DFT results

CoRuS4 in P21/c | r2SCAN meta-GGA | electron occupation of the 3d subshell per cobalt atom: 7.7 | E_F-referenced center of mass of the occupied Co 3d partial DOS: -2.14 eV | electron occupation of the 4d subshell per ruthenium atom: 7.1 | E_F-referenced center of mass of the occupied Ru 4d partial DOS: -2.89 eV | electron occupation of the 3p subshell per sulfur atom: 4.3 | E_F-referenced center of mass of the occupied S 3p partial DOS: -5.23 eV